Computed values

Mg<sub>8</sub>GaSn<sub>2</sub> (C2/m, #12) by r2SCAN -> cell volume per atom 22.3 Å³/atom
C<sub>12</sub>H<sub>11</sub>NO<sub>3</sub>S<sub>2</sub> (P2<sub>1</sub>, #4) by r²SCAN+rVV10 -> conduction-band density-of-states effective mass 20 m_e, effective density of states in the conduction band at room temperature 2.2e+21 per cm³, splitting between the lowest and second-lowest conduction bands 0.00 eV, density of states effective mass of holes 21 m_e, N<sub>v</sub> at room temperature 2.5e+21 per cm³, energy offset between the first and second valence bands 0.00 eV
NbMn3Pd12 (P4/mmm) by r2SCAN -> ħω_p 3.59 eV, v<sub>F</sub>,rms 3.69 ×10⁵ m/s, resistivity–mean free path product (ρλ) 17.4 ×10⁻¹⁶ Ω m², minimum plasma frequency 2.80 eV, max. plasma freq. 3.92 eV, best-axis ρλ 14.6 ×10⁻¹⁶ Ω m²
C<sub>38</sub>H<sub>32</sub>O<sub>4</sub>Si<sub>4</sub> (P-1, #2) by r²SCAN+rVV10 -> formation energy from the elements -0.23 eV per atom